DFT results

We ran r²SCAN shifted to the HSE06 gap on Rb3NpF8 (I4/mmm) and found that its direct absorption onset at α = 1 μm⁻¹ is 5.31 eV, its calculated absorption threshold measured from the band-gap energy is 1.92 eV, its direct absorption onset at α = 10 μm⁻¹ is 5.71 eV, its coefficient of direct absorption for 589 nm light is 0.00 per μm and its ideal solar cell efficiency for a 0.5 μm thick absorber with direct absorption only is 0.1 %. We ran r²SCAN shifted to the HSE06 gap on tetragonal LiK2SbO4 (I-4, No. 82) and found that its direct absorption onset at α = 1 μm⁻¹ is 4.68 eV, its calculated absorption threshold measured from the band-gap energy is 0.02 eV, its direct absorption onset at α = 10 μm⁻¹ is 5.11 eV, its coefficient of direct absorption for 589 nm light is 0.00 per μm and its ideal solar cell efficiency for a 0.5 μm thick absorber with direct absorption only is 0.0 %. When Cs2Be2O3 (P21/c) is calculated with r²SCAN shifted to the HSE06 gap, the direct absorption onset at α = 1 μm⁻¹ is 5.06 eV, the calculated absorption threshold measured from the band-gap energy is 0.30 eV, the direct absorption onset at α = 10 μm⁻¹ is 6.34 eV, the coefficient of direct absorption for 589 nm light is 0.00 per μm and the ideal solar cell efficiency for a 0.5 μm thick absorber with direct absorption only is 0.0 %. When orthorhombic C12H12CdO6 (C2221, No. 20) is calculated with r²SCAN+rVV10 shifted to the HSE06 gap, the direct absorption onset at α = 1 μm⁻¹ is 3.47 eV, the calculated absorption threshold measured from the band-gap energy is 0.16 eV, the direct absorption onset at α = 10 μm⁻¹ is 3.56 eV, the coefficient of direct absorption for 589 nm light is 0.00 per μm and the ideal solar cell efficiency for a 0.5 μm thick absorber with direct absorption only is 1.3 %. We ran r²SCAN+rVV10 shifted to the HSE06 gap on monoclinic C6H16BrN (P21, No. 4) and found that its direct absorption onset at α = 1 μm⁻¹ is 6.56 eV, its calculated absorption threshold measured from the band-gap energy is 0.07 eV, its direct absorption onset at α = 10 μm⁻¹ is 6.89 eV, its coefficient of direct absorption for 589 nm light is 0.00 per μm and its ideal solar cell efficiency for a 0.5 μm thick absorber with direct absorption only is 0.0 %. When TlSrSeCl (R3m) is calculated with r²SCAN+rVV10 shifted to the HSE06 gap, the direct absorption onset at α = 1 μm⁻¹ is 3.36 eV, the calculated absorption threshold measured from the band-gap energy is 0.20 eV, the direct absorption onset at α = 10 μm⁻¹ is 3.93 eV, the coefficient of direct absorption for 589 nm light is 0.00 per μm and the ideal solar cell efficiency for a 0.5 μm thick absorber with direct absorption only is 2.0 %. We ran r²SCAN+rVV10 shifted to the HSE06 gap on triclinic C13H10O3 (P-1, No. 2) and found that its direct absorption onset at α = 1 μm⁻¹ is 3.74 eV, its calculated absorption threshold measured from the band-gap energy is 0.00 eV, its direct absorption onset at α = 10 μm⁻¹ is 3.77 eV, its coefficient of direct absorption for 589 nm light is 0.00 per μm and its ideal solar cell efficiency for a 0.5 μm thick absorber with direct absorption only is 0.4 %. When tetragonal HfRb2IBr5 (I4mm, No. 107) is calculated with r²SCAN shifted to the HSE06 gap+SOC, the direct absorption onset at α = 1 μm⁻¹ is 3.53 eV, the calculated absorption threshold measured from the band-gap energy is 0.14 eV, the direct absorption onset at α = 10 μm⁻¹ is 3.88 eV, the coefficient of direct absorption for 589 nm light is 0.00 per μm and the ideal solar cell efficiency for a 0.5 μm thick absorber with direct absorption only is 1.2 %.